compound  system  method  remark  result
interstitial O near the interface of amorphous Al2O3 on amorphous InGaZnO4  5.0 Å into the amorphous Al2O3 from interface 2, bonded to 1 O at charge +2, bonded to 3 Al at charge -2  TASK  one site in one model; one charge is only metastable; the glass itself may hold the carrier; its depth differs with its charge; the same calculation in HSE06 missed its lab check  transition level above valence band of amorphous InGaZnO4 (+1/0) 0.05 eV
oxygen vacancy (V_O) close to the interface between amorphous SiO₂ and amorphous InGaZnO₄  a-InGaZnO₄ side of interface 2, d = 2.2 Å  HISS  one site in one model; the glass itself may hold the carrier; includes a wider rearrangement of the stack; an unsure charge correction; a lower structure may be missing; the same calculation in HSE06 missed its lab check  transition level above valence band of amorphous InGaZnO4 (+2/0) 3.34 eV
O interstitial near the amorphous HfO₂/amorphous InGaZnO₄ interface  6.1 Å into the amorphous InGaZnO4 from interface 1, bonded to 1 In + 1 O + 1 Zn at charge 0, bonded to 3 Ga + 1 In at charge -2  r2SCAN  one site in one model; a metastable level in HSE06; the glass itself may hold the carrier; the same calculation in HSE06 missed its lab check  transition level above valence band of amorphous InGaZnO4 (-1/-2) 0.26 eV